{"formula": "Li2Ni5Ga3", "sg": "Cmcm", "xc": "PBE", "E_f [eV atom⁻¹]": -0.22}